crystal & space group & system & method & remark & result \\
\hline
monoclinic HfO2 & P21/c & Nb on Hf's site next to Si on Hf's site, charge -2, spin 1/2, about C1 symmetry, nucleus: O with 1 Si at 1.70 Å and 2 Hf at 2.11 to 2.15 Å, 4.55 Å from the atom with the most spin & DFT-HSE06 & may be spin-contaminated & smallest-magnitude principal value of the ¹⁷O hyperfine tensor 21.4 MHz; oxygen-17 hyperfine interaction tensor eigenvalue with the middle absolute value 22.5 MHz; ¹⁷O A-tensor eigenvalue of largest magnitude 45.2 MHz; core contribution to the ¹⁷O Fermi contact term -5.44 MHz \\
HZO (HfZrO$_{4}$) & Pc & Sc-Y pair ($\mathrm{Sc_{Hf}}$–$\mathrm{Y_{Hf}}$), polar orthorhombic phase, Hf and Zr in alternate (001) planes, charge -1, spin 1/2, about C1 symmetry, nucleus: O with 2 Hf at 2.05 to 2.13 Å and 1 Zr at 2.17 Å, 4.96 Å from the atom with the most spin & DFT-HSE06 & this charge is never the stable one & p-orbital spin population in the atom's PAW sphere 0.021 electrons \\